DFT results

When SnGeO4 [Pmmm] (uniaxial strain ∥ [100]: +1.5%) is calculated with HSE, the maximum distance from Sn to its first-shell neighbors is 2.054 angstrom and the average transverse strain is -0.540 %.

We ran r²SCAN on Ca2Sn3O8 [C2/m] (-1% uniaxial strain along [010]) and found that its maximum distance from Sn to its first-shell neighbors is 2.151 angstrom and its average transverse strain is 0.306 %.

When BaAg2SnS4 [I222] (uniaxial strain ∥ [010]: -3.6%) is calculated with HSE, the maximum distance from Sn to its first-shell neighbors is 2.393 angstrom and the average transverse strain is 1.234 %.

We ran r²SCAN on Sn4SiGe3 [Pmm2] and found that its maximum distance from Sn to its first-shell neighbors is 2.778 angstrom.

When SrCaRh4Sn4 [Cmmm] (+3% uniaxial strain along [001]) is calculated with r²SCAN, the maximum distance from Sn to its first-shell neighbors is 2.937 angstrom and the average transverse strain is -0.866 %.

When NaAlSnTeSe3 [P1] (at 2 GPa) is calculated with r²SCAN, the maximum distance from Sn to its first-shell neighbors is 2.721 angstrom and the relative volume change is -8.422 %.

We ran r²SCAN on PbCdSn2Se4 [P2/m] (-0.75% uniaxial strain along [100]) and found that its maximum distance from Sn to its first-shell neighbors is 3.057 angstrom.

We ran r2SCAN+rVV10 on SnSeS4 [P2/m] (at 2 GPa) and found that its maximum distance from Sn to its first-shell neighbors is 2.552 angstrom and its relative volume change is -5.535 %.

When SnSi7 [Cm] (under biaxial strain of -0.8% in the (001) plane) is calculated with HSE, the maximum distance from Sn to its first-shell neighbors is 2.564 angstrom and the lattice strain Δd/d0 of the (001) planes is 0.503 %.

We ran r²SCAN on CuAgHgSnSe2Te2 [C2] (under biaxial strain of +0.8% in the (010) plane) and found that its maximum distance from Sn to its first-shell neighbors is 2.786 angstrom and its lattice strain Δd/d0 of the (010) planes is -1.138 %.

When SnGe3S4 [Pm] (under biaxial strain of +1.2% in the (001) plane) is calculated with r2SCAN+rVV10, the maximum distance from Sn to its first-shell neighbors is 2.646 angstrom and the lattice strain Δd/d0 of the (001) planes is -0.664 %.

When SnBr2 [C2/m] (+1.5% uniaxial strain along [100]) is calculated with r2SCAN+rVV10, the maximum distance from Sn to its first-shell neighbors is 3.048 angstrom.

When CdSnZn2Te4 [C2/m] (under biaxial strain of +2% in the (010) plane) is calculated with r²SCAN, the maximum distance from Sn to its first-shell neighbors is 3.121 angstrom and the lattice strain Δd/d0 of the (010) planes is -1.604 %.

When SnGe4 [Imma] (under biaxial strain of +2.4% in the (100) plane) is calculated with r²SCAN, the maximum distance from Sn to its first-shell neighbors is 2.654 angstrom and the lattice strain Δd/d0 of the (100) planes is -1.168 %.

When Ag10InSn [C2/m] (under biaxial strain of -1.5% in the (001) plane) is calculated with r²SCAN, the maximum distance from Sn to its first-shell neighbors is 2.970 angstrom and the lattice strain Δd/d0 of the (001) planes is 2.476 %.

We ran r²SCAN on AlSn3Cu2 [Fmm2] and found that its maximum distance from Sn to its first-shell neighbors is 3.507 angstrom.